DFT results

PBEsol on HSE06 geometries predicts that the Cu–N complex (Cu<sub>i</sub>–N<sub>O</sub>) in monoclinic hafnium(IV) oxide (P2<sub>1</sub>/c) (charge +1, spin 1/2, on the O site with 3 Hf at a mean 2.08 Å, about C1 symmetry, nucleus: Hf with 7 O at 2.04 to 2.23 Å and 1 Cu at 2.54 Å, 2.54 Å from the atom with the most spin) (remark: hardly checked against measurements for such a metal; the isotropic part lacks core polarization) has a ¹⁷⁷Hf isotropic hyperfine parameter a<sub>iso</sub> of -4.71 MHz and a dipolar ¹⁷⁷Hf hyperfine coupling constant T (A∥ = a<sub>iso</sub> + 2T) of -0.21 MHz.